Q: What does one-shot HSE06 on r2SCAN+rVV10 orbitals and geometries give for an unsupported 8-cation-layer ZrO2 (112) slab cleaved from the tetragonal P42/nmc phase (top and bottom surfaces each with 5 H2O added per 37 Å², Miller indices of the 3.6 × 3.6 × 5.2 Å cell) (remark: not checked against measurements; it may have no barrier to the lower form; some molecules are loosely bound and turn easily; sensitive to the arrangement of H; only metastable)?
A: The IP − IP_bare (each from the bulk valence band edge and averaged over both faces) is -0.24 eV.

Q: What does one-shot HSE06 on r2SCAN+rVV10 orbitals and geometries give for a polar o-phase (Pca21) HfO2 (100) film with 6 layers of metal ions and vacuum on both sides (c-axis polarization, 3 H2O added to each side of the slab, in-plane cell area 25 Å²) (remark: not checked against measurements; some molecules are loosely bound and turn easily; sensitive to the arrangement of H)?
A: The IP − IP_bare (each from the bulk valence band edge and averaged over both faces) is -1.63 eV.

Q: What does one-shot HSE06 on r2SCAN+rVV10 orbitals and geometries give for a free-standing Hf0.5Zr0.5O2 slab (parent phase: monoclinic P21/c, orientation: (-111), cation layers: 2) (Hf planes alternating with Zr planes, H2O coverage: 4 per 44 Å² cell on each face) (remark: not checked against measurements; some molecules are loosely bound and turn easily; sensitive to the arrangement of H)?
A: The IP − IP_bare (each from the bulk valence band edge and averaged over both faces) is -1.57 eV.

Task: estimate the one-shot HSE06 on r2SCAN+rVV10 orbitals and geometries result for an unsupported ultrathin film of alpha-phase Al2O3 (corundum, R-3c) consisting of 8 cation layers parallel to (0001) (top and bottom surfaces each with 1 HCl added per 20 Å², Miller indices of the 4.8 × 4.8 × 13.0 Å cell) (remark: not checked against measurements; sensitive to the arrangement of H).
Answer: IP − IP_bare (each from the bulk valence band edge and averaged over both faces) 2.56 eV

Q: What does one-shot HSE06 on r2SCAN+rVV10 orbitals and geometries give for an isolated TiO2(100) slab of 8 cation layers cleaved from bulk anatase (I41/amd) ((2×1) surface cell of 72 Å², 7 H2O adsorbed per side) (remark: not checked against measurements; some molecules are loosely bound and turn easily; sensitive to the arrangement of H)?
A: The IP − IP_bare (each from the bulk valence band edge and averaged over both faces) is -0.78 eV.